{"formula": "atomic nitrogen adsorbed on the Si–Ti-terminated (0001) surface of Ti5Si3", "case": "2.1 nitrogen atoms per square nanometre, energetically most favourable site", "xc": "rev-vdW-DF2", "remark": "this method missed its lab check on pure metals", "adsorption energy (N taken from gaseous NH3 minus 3/2 H2, negative if exothermic) [eV]": -1.73}
{"formula": "aluminum vacancy near the Al2O3/Al0.25Ga0.75N(0001) interface", "case": "6.0 Å deep in Al0.25Ga0.75N from interface 1, the Ga-polar (0001) face of Al0.25Ga0.75N in contact with Al2O3, 4-fold N coordinated", "xc": "HSE06", "remark": "one site in one model; a metastable level; the defect moves or rebonds away from this site; a broken-symmetry spin state; this method missed its lab check", "transition level above valence band of Al0.25Ga0.75N (+2/+1) [eV]": 1.24, "transition level below conduction band of Al0.25Ga0.75N (+2/+1) [eV]": 2.47, "transition level above valence band of amorphous Al2O3 (+2/+1) [eV]": 1.45, "transition level below conduction band of amorphous Al2O3 (+2/+1) [eV]": 3.99}
{"formula": "V2N", "sg": "P-31m, no. 162", "case": "indium replacing vanadium, rich limits from the elemental reference phases or the onset of spontaneous vacancy formation, neglecting secondary compound phases", "xc": "RPBE on r²SCAN geometries", "remark": "not checked against measurements", "solution energy (V-rich, In from bulk In) [eV]": 4.16, "solution energy (N-rich, In from bulk In) [eV]": 2.89}
{"formula": "zinc-blende ZnSe", "case": "manganese replacing zinc", "xc": "DD-RSH-CAM", "remark": "this method missed its lab check", "only stable charge [e]": 0.00}
{"formula": "the gas-phase dissociative ionization e⁻ + Cu(acac)(C2Me2) → Cu(acac) + MeC≡CMe⁺ + 2 e⁻", "case": "C2Me2: 2-butyne, acac: acetylacetonato", "xc": "PBE0-D3(BJ)//ωB97X-D3(BJ)", "remark": "not checked against measurements", "thermochemical threshold energy at 0 K [eV]": 10.80}
{"formula": "overlayer of CH3O on Al-terminated Ni2Al3(10-11)", "case": "slab cell with a surface area of 1.21 nm²", "xc": "optB88-vdW//rev-vdW-DF2", "remark": "not checked against measurements; the surface itself rearranges; at best metastable in rev-vdW-DF2; may be far too high, as forms that rebuild the surface were set aside", "mean formation energy per adsorbate (13.2 per nm², against CH4(g), H2O(g) and H2(g)) [eV]": 0.34}
{"formula": "Hf single atom on pristine 1T-phase PtS2 monolayer, free-standing", "xc": "r²SCAN+rVV10", "remark": "this method missed its lab check; at its deepest site the atom has taken the place of one Pt, which it pushed off", "binding energy (at its deepest site, against the free atom, positive if bound) [eV]": 8.40, "energy relative to bulk Hf (at its deepest site) [eV]": -1.72}
{"formula": "amorphous 2:1:1 indium-gallium-zinc oxide", "case": "Zn atom (bonded to 4 O at 1.93 to 2.02 Å), defect-free quenched configuration #8", "xc": "r²SCAN with semicore states", "remark": "such values missed their lab check; a learned potential made the glass", "quadrupole coupling C_Q of ⁶⁷Zn [MHz]": 18.5}
{"formula": "zircon-type ZrSiO4", "case": "aluminum–hydrogen complex (Al_Si–H_i), charge -1, spin 1/2, about C1 symmetry, nucleus: H with 1 O at 0.98 Å and 1 Zr at 2.49 Å, part of the defect, 2.49 Å from the atom with the most spin", "xc": "DD-PBE0 on HSE06 geometries", "remark": "this charge is never the stable one", "isotropic ¹H hyperfine coupling a [MHz]": 12.2, "axial ¹H hyperfine coupling b (A∥ = a + 2b) [MHz]": 4.76, "net spin on the atom (in its Voronoi cell) [electrons]": 0.020}
{"formula": "hydroxylated α-Al2O3(0001), with 5.1 terminal OH and 5.1 bridging OH per nm²", "case": "C atom (bonded to 3 H and C; 1.8 Å above the adsorbate-free surface's top heavy atom) of intact adsorbed acetylacetone (enol), coverage 0.73 per nm²", "xc": "HSE06 ΔSCF on r²SCAN+rVV10 geometries", "remark": "not checked against measurements; a bond of the surface opens", "core-level C 1s binding-energy shift (relative to C bonded to 3 H and C in gaseous Hacac, 1.50 Å from its heavy neighbour) [eV]": 0.51}
{"formula": "3C-SiC", "case": "boron–carbon complex (B_Si–C_Si), 3C polytype, charge 0, spin 1/2, about Cs symmetry, nucleus: C with 4 C at 1.57 to 1.68 Å, part of the defect, 1.57 Å from the atom with the most spin", "xc": "HSE06", "principal ¹³C hyperfine value (smallest in size) [MHz]": -22.4, "principal ¹³C hyperfine value (middle in size) [MHz]": -24.1, "principal ¹³C hyperfine value (largest in size) [MHz]": -24.9, "core-polarization part of the isotropic ¹³C hyperfine coupling [MHz]": 2.71}
{"formula": "surface step Cu(dmap)2* → Cu(CH3N(CH3)CH2CH(CH2)O)(dmap)* + H* on the Al-terminated θ-CuAl2(001) surface with a precoverage of 2.7 C2H5 per nm²", "case": "1.83 nm² cell, dmap: 1-dimethylamino-2-propoxide", "xc": "rev-vdW-DF2", "remark": "this method missed its lab check on clean surfaces' barriers; the surface itself rearranges", "energy of the transition state relative to the gas-phase reactant [eV]": -3.20, "energy of the transition state less that on the clean surface, both relative to the gas [eV]": -0.21}
{"formula": "Co(0001) clean surface", "case": "reaction H2O → OH* + H* (dissociative adsorption), in-plane supercell area 0.84 nm²", "xc": "rev-vdW-DF2//r²SCAN+rVV10", "remark": "r2SCAN+rVV10 missed its lab check on barriers", "activation barrier (from the adsorbed state) [eV]": 0.93, "transition-state energy (relative to the separated reactants) [eV]": 0.50, "reverse barrier [eV]": 1.45}
{"formula": "Mg interstitial in a-Ta40W35Si25", "case": "relaxed from the largest voids, site-averaged", "xc": "r²SCAN", "remark": "this method missed its lab check; a learned potential made the glass; other atoms move most in some hops; the glass settled further at some sites; single hops understate the barrier to diffusion", "barrier of the easiest single hop [eV]": 1.06, "solution energy at the easiest hop's saddle (against bulk Mg) [eV]": 3.10}
{"formula": "alpha-quartz SiO2", "sg": "P3221", "case": "Mg on Si's site next to interstitial Li, in its lowest form at each charge", "xc": "HSEsol", "remark": "the spin is unsure; not checked against measurements", "relaxation volume (charge +1, Fermi level at the valence band top) [Å³]": 19.8, "relaxation volume (charge +1, Fermi level at the conduction band bottom) [Å³]": 36.5}
{"formula": "elementary step PtF2* + H* → PtF* + HF* on Pt(111)", "xc": "RPBE//rev-vdW-DF2", "remark": "the path may rise further; only an estimate, as no saddle converged; the top lies below the separated reactants or products", "activation barrier from the separately adsorbed reactants [eV]": -0.08}
{"formula": "individual Ta adatom at the Os(0001) B-step with triangular microfacets", "xc": "r²SCAN+rVV10", "energy at the step's foot relative to the terrace [eV]": -0.891}
{"formula": "bare Ru(0001)", "case": "band of the symmetric Ru-F stretch of F bonded to three Ru (2 modes per cell) at the reacting site before the step WF4* → WF3* + F* (earlier: WF6 dissociates at its bond to F, then the fragment gives F to the face), 1.0 nm² cell", "xc": "r²SCAN+rVV10", "remark": "not checked against measurements", "infrared intensity (per cell, field normal to the surface) [km/mol]": 10}
{"formula": "adsorbate-free InAs(110)", "case": "recoil ejection of As from the surface, momentum imparted along the outward normal to the topmost atom, As, held to the surface by 3 As-In bonds, 1.57 nm² surface cell at 0 K", "xc": "r²SCAN", "remark": "not checked against measurements", "frozen-atom removal energy (to take neutral As far away with every atom frozen) [eV]": 5.05}
{"formula": "HfO2:(Si,Sn) in the polar Pca2₁ phase, on 3.12% and 3.12% of cation sites respectively", "case": "σ = 0, one Hf30SiSnO64 SQS supercell, coherent polarization reversal with polar/spacer layer exchange", "xc": "LDA", "remark": "the same calculation in r2SCAN+rVV10 missed its lab check; another path to the same state is lower; real films switch at far lower fields", "intrinsic coercive field from the path's steepest slope (forward) [MV/cm]": 16.8, "intrinsic coercive field from the path's steepest slope (backward) [MV/cm]": 15.6}
{"formula": "TaCl5 on bare θ-TaN(0001) with an Ta outermost layer", "case": "coverage 1.12 per nm², reacted: split into TaCl3 (on Ta) and 2 × Cl (on Ta), 2 Ta-Cl bonds opened", "xc": "r²SCAN+rVV10", "remark": "this method missed its lab check; the surface is metastable, as it has a lower form; other products may be lower", "reactive adsorption energy from the gas (negative if exothermic) [eV]": -7.41}
{"formula": "gas-phase dissociative ionization e⁻ + Ir(NMe2) → Ir + NMe2⁺ (rearranged) + 2 e⁻", "xc": "r²SCAN-D4//ωB97X-D3(BJ)", "remark": "not checked against measurements", "thermochemical threshold energy at 0 K [eV]": 8.93}
{"formula": "silicon–hydrogen bond cleavage by the OH⁻ ion in water for silicon modeled as a Si(SiH3)3-H cluster", "case": "1 further explicit water, [etchant] = 1 M, associative path, not the lowest found", "xc": "DLPNO-CCSD(T)/CBS//B3LYP-D4 plus ωB97M-V/SMD solvation", "remark": "this method missed its lab check; with so few waters the barrier may be far off", "Gibbs energy barrier at 25 °C (largest rise from the reactants or any minimum reached first) [kJ/mol]": 66.8}
{"formula": "amorphous HfO2 with 6.7 OH groups/nm²", "case": "Cl atom (bonded to Si, and to Hf of the surface) of intact adsorbed Si2Cl6, surface coverage 0.84 nm⁻²", "xc": "r²SCAN on r²SCAN+rVV10 geometries", "remark": "one small patch, and a learned potential made the glass; at best metastable, as a reacted form is lower", "Bader charge of Cl (ground state) [e]": -0.72, "Bader charge of Cl (with the core hole, counting its charge) [e]": -0.01, "adsorbate's gain of Bader electrons with the core hole (which overstates the charge transfer)": 0.16}
{"formula": "Cl adatom on Si-terminated tetragonal WSi2(112) at a CH3 precoverage of 4.8 nm⁻²", "case": "slab cell with a surface area of 1.24 nm²", "xc": "rev-vdW-DF2", "net Bader charge on the adsorbate [e]": -0.73, "work function change on adsorption [eV]": 0.32, "highest harmonic wavenumber of the adsorbate [cm-1]": 241}
{"formula": "C", "sg": "Fd-3m", "case": "vanadium (V, which isn't a vacancy) on C's site, charge -1, spin 1, about Td symmetry, nucleus: C with 4 C at 1.54 to 1.56 Å, 2.95 Å from the atom with the most spin, mean of 12 alike", "xc": "r²SCAN on HSE06 geometries", "net spin on the atom (in its Voronoi cell) [electrons]": 0.002}
{"formula": "gaseous Ge(OMe)4", "case": "name: tetramethoxygermane", "xc": "binary-encounter-Bethe (BEB) theory on G0W0 levels//ωB97X-D3(BJ)", "remark": "this method missed its lab check", "peak total electron-impact ionization cross section [Å²]": 21.9}
{"formula": "fluorinated wurtzite ZnO(10-10), with 11.9 F per nm²", "case": "F atom (bonded to Mo, and to Zn of the surface; one of 2 alike) of intact adsorbed MoF6, coverage 0.75 per nm²", "xc": "r²SCAN on r²SCAN+rVV10 geometries", "remark": "the surface is metastable, as it has a lower form; partly dissociated, with a bond stretched by over 18%; at best metastable, as a reacted form is lower; a bond of the surface opens", "Bader charge of F (ground state) [e]": -0.69, "Bader charge of F (with the core hole, counting its charge) [e]": -0.02, "adsorbate's gain of Bader electrons with the core hole (which overstates the charge transfer)": 0.23, "range of the initial-state F 1s shifts over the like atoms (highest less lowest) [eV]": 0.18}
{"formula": "β-Si3N4(0001) with Si–H and NH densities of 6.0 and 6.0 nm⁻²", "case": "recoil ejection of H from the surface, one trajectory with 5.23 eV imparted along the outward normal to H lying 0.37 Å below the uppermost atom and held to the surface by 1 H-N bond, 1.50 nm² surface cell at 0 K", "xc": "r²SCAN molecular dynamics", "greatest force pulling the H back [eV/Å]": 5.35, "rise of the H at the greatest force [Å]": 0.44, "angle of its flight from the normal (as the H comes clear) [degrees]": 37, "kinetic energy of its lateral motion (as the H comes clear) [eV]": 0.11, "kinetic energy of the slab (as the H comes clear) [eV]": 0.09, "largest displacement in the slab (as the H comes clear) [Å]": 0.12}
{"formula": "RuSi", "sg": "Pm-3m, no. 221", "case": "vacancy-assisted tungsten migration, substitutional on the Ru site, paired with V_Ru", "xc": "RPBE on r²SCAN geometries", "remark": "the same calculation in r2SCAN missed its lab check; may not be converged with the cell's size", "activation energy of diffusion at a fixed vacancy concentration [eV]": 3.45}
{"formula": "CoCl2 on Al/Co-terminated CoAl(110) with 5.5 preadsorbed C2H5 per nm²", "case": "slab cell with a surface area of 0.91 nm²", "xc": "RPBE//rev-vdW-DF2", "remark": "the same calculation in rev-vdW-DF2 missed its lab check on clean surfaces; the layer rearranges into a higher form than its reference, and a lower one may exist; the search may have missed a lower arrangement of the layer", "adsorption energy (negative if bound) [eV]": -0.06}
{"formula": "low-density amorphous InGaZnO4 (5.53 g/cm³)", "case": "O atom (bonded to 2 In and 1 Ga; 3.63 Å from the defect) at interstitial H (charge +1; as a hydroxyl; nearest metals In at 2.7 Å, In at 2.8 Å, In at 3.0 Å, Ga at 3.2 Å and Ga at 3.3 Å)", "xc": "r²SCAN", "remark": "such values missed their lab check; a learned potential made the glass; includes a lasting rearrangement of the glass", "quadrupole coupling C_Q of ¹⁷O [MHz]": 4.97, "field-gradient asymmetry η": 0.36}